formula	symmetry	case	functional	remark	net moment [μB per atom]
(010) orthorhombic CrRuO4 surface	Cmmm	thickness t = 9.6 Å	DFT-PBEsol	doubtful	0.39
trigonal MnSeTe	P3m1	ultrathin sheet, number of layers: 2	hybrid DFT (HSE06)	-	1.02
(10-10) hexagonal Co5Mo surface	P-62m	thickness t = 7.5 Å	DFT (LDA)	-	0.81
Cs2MnSnTe4	Fddd	(001) surface, 19.0 Å film	DFT (r2SCAN)	-	0.62
(110) cubic FeMnTi2 surface	Fm-3m	thickness t = 8.3 Å	DFT (r2SCAN)	doubtful	0.59
orthorhombic Cd5Rh6Mn	Cmmm	-	DFT-PBEsol	-	0.27
Hf2MnCo3	R-3m	-	DFT-PBEsol	-	0.42
Cr2TeO6	-	film with its surfaces parallel to the (001) planes, ~9 Å thick	HSE12s	-	0.44
(010) orthorhombic FeMnB2 surface	Amm2	thickness t = 4.3 Å	r²SCAN+rVV10	-	1.25
tetragonal CuNiCoTi	P4mm	-	hybrid DFT (HSE06)	-	0.15
RuCoNi2	R-3m	(10-10) surface, 4.4 Å film	DFT (r2SCAN)	-	1.12
(001) orthorhombic CrThS3 surface	Pnma	thickness t = 11.7 Å	DFT (r2SCAN)	not the ground state	0.80
orthorhombic IrRbCsClBr5	Imm2	-	AM05	doubtful: the smearing may have much effect on the result	0.12
tetragonal NiPd4	I4/m	-	DFT-PBEsol	-	0.45
YMnFeSi2	I-4m2	(100) surface, 5.8 Å film	mBEEF	-	0.98
(110) monoclinic MnMgF4 surface	C2/c	thickness t = 9.2 Å	DFT (r2SCAN)	-	0.83
NbPt	-	(100) film, about 9 Å thick, with V for the outermost Nb	DFT-PBEsol	-	0.16
CoCuAl	P21/m	(100) surface, 15.4 Å film	HSE03	-	0.60
(001) monoclinic Ir6MnTi5 surface	P2/m	thickness t = 6.6 Å	DFT-PBEsol	not the ground state	0.28
(010) orthorhombic Pd5V surface	Cmmm	thickness t = 22.8 Å	DFT-PBEsol	-	0.07
triclinic MnAsSe4	P-1	-	HSE12s	-	0.42
monoclinic AgPtTi	P2/m	-	r²SCAN+SOC	-	0.36
monoclinic NiF5	C2/c	-	rev-vdW-DF2	-	0.20
monoclinic Co4Mn4SiGe3	Pm	-	DFT-PBEsol	-	1.18
trigonal Co4MoNb	P-3m1	-	DFT (r2SCAN)	doubtful	1.04
(110) tetragonal TaCrC2 surface	P4/mmm	thickness t = 4.3 Å	HISS	doubtful	0.72
orthorhombic Pt2NiCoFe2	Amm2	-	DFT (r2SCAN)	-	1.59
Co2Ir2Ru	-	film with its surfaces parallel to the (0001) planes, roughly 10 angstroms thick, using the ordered phase's crystallographic axes, outermost iridium atoms replaced by rhodium	DFT (LDA)	-	0.69
(0001) rhombohedral CrMgO3 surface	R-3	thickness t = 9.1 Å	DFT-PBEsol	-	0.40
(110) L21 AlRh2Mn surface	-	thickness t = 4.2 Å	hybrid DFT (HSE06)	-	1.25
tetragonal Co2CaP2	I4/mmm	-	DFT-PBEsol	-	0.21
Sc6RuCo	I4/mmm	(100) surface, 8.9 Å film	hybrid DFT (HSE06)	-	0.35